First-principles data

r2SCAN predicts that hexagonal gallium nitride (GaN) (P6₃mc, hexagonal) (wurtzite structure, under a constant hydrostatic pressure of 8 GPa, in tension along [2-1-10], other stresses relaxed, stress and strain counted from the hydrostatic state) has a separation of the gallium–nitrogen neighbours most extended by the load at 0% applied tensile strain of 1.924 Å, a separation of the gallium–nitrogen neighbours most extended by the load at 1% applied tensile strain of 1.929 Å, a separation of the gallium–nitrogen neighbours most extended by the load at 2.5% applied tensile strain of 1.936 Å, a separation of the gallium–nitrogen neighbours most extended by the load at 5% applied tensile strain of 1.950 Å, a separation of the gallium–nitrogen neighbours most extended by the load at 7.5% applied tensile strain of 1.966 Å and a separation of the gallium–nitrogen neighbours most extended by the load at 10% applied tensile strain of 1.982 Å.
r2SCAN predicts that ordered Ga-for-Al substitution (1 per 4 Al sites) in aluminum nitride (AlN) (P6₃mc, hexagonal) (wurtzite structure, neutral Al3GaN4 cell of symmetry P3m1, Ga fills whole (0001) planes, in tension along [0001], other stresses relaxed) has a separation of the gallium–nitrogen neighbours most extended by the load at 12.5% applied tensile strain of 2.195 Å, a separation of the gallium–nitrogen neighbours most extended by the load at 15% applied tensile strain of 2.305 Å, a separation of the gallium–nitrogen neighbours most extended by the load at 16.2% applied tensile strain of 2.365 Å and a separation of the gallium–nitrogen neighbours most extended by the load at 17.5% applied tensile strain of 2.447 Å.